Computed values

GaZn₂PN₄ [I4̄], +3% biaxial strain parallel to (001), zero out-of-plane strain | DFT-HSE06 (remark: without LO-TO splitting) | highest optical phonon frequency at Γ 853 cm-1
MoW₄Ta₂ [R3̄m], uniaxial strain ∥ [0001]: +0.8% | PET-MAD-S 1.6 (machine-learned potential) (remark: without LO-TO splitting) | highest optical phonon frequency at Γ 207 cm-1
SnTlYI₆ [P312] | PET-OMat-S (machine-learned potential) (remark: without LO-TO splitting) | highest optical phonon frequency at Γ 153 cm-1
Zn₂MgO₃ [I4̄m2] | DFT-PBEsol (remark: without LO-TO splitting) | highest optical phonon frequency at Γ 579 cm-1